Computed values

Compound & Symmetry & Method & Result \\
\hline
Rh$_{4}$Ti$_{4}$AsP$_{3}$ & #215 & DFT (LDA) & threshold energy for strong absorption (10 per micrometer) 2.031 eV; reflectance R at λ = 589 nm 55.47 %; refractive index at 589 nm 6.728; optical constant k at λ = 589 nm 0.850; refractive index at 193 nm 1.841; optical constant k at λ = 193 nm 2.549 \\
MoWNbSe$_{6}$ & #156 & PBEsol+DMFT & calculated energy gap 0.00 eV \\